low-density amorphous InGaZnO$_4$ (5.24 g/cm³), O atom (neighbours Ga at 1.88 Å (which has 4 O), In at 1.99 Å (4 O), Zn at 2.01 Å (4 O)), pristine, quenched model 3, 1 eV broadening, energies calibrated against the measured ZnO peak by LAK with a full core hole on r²SCAN geometries (remark: not checked against measurements; a learned potential made the glass) → O K-edge absorption cross section at the 1st of 3 peaks 0.37 Mb, oxygen K-edge photoabsorption cross section at peak 2 of 3 1.04 Mb, absolute height of the 3rd of 3 oxygen K-edge absorption peaks 0.46 Mb
low quartz (silicon dioxide), nearest-neighbor H$_{i}$–Hf$_{Si}$ pair, total spin moment of 0 μB in the +1 charge state and 1 μB in the 0 charge state by HSE06 (remark: one charge is never the lowest (negative U); from an extrapolated curve; such barriers missed their lab check, and real ones can be far lower) → height of the crossing point above the initial-state minimum in the configuration coordinate diagram, electron capture at q = +1 0.08 eV
pristine Ru(0001), reaction Ru(EtCp)2 → C14H17Ru* + H* (by C-H scission; Ru(EtCp)2 = bis(ethylcyclopentadienyl)ruthenium), 1.01 nm² periodic slab, gas held at 10 Pa by transition-state theory on optB88-vdW//r²SCAN+rVV10 (remark: r2SCAN+rVV10 missed its lab check on sticking probabilities; a higher saddle may lie on the way; assumes that the H is carried off; crowded by its periodic images; the adsorbed molecule has a nearly broken bond) → log10 of the net rate per site in s⁻¹ at 150 °C, ignoring competing reactions 4.2, log10 of the net rate per site in s⁻¹ at 250 °C, ignoring competing reactions 4.1, log10 of the net rate per site in s⁻¹ at 350 °C, ignoring competing reactions 4.1, log10 of the net rate per site in s⁻¹ at 450 °C, ignoring competing reactions 4.1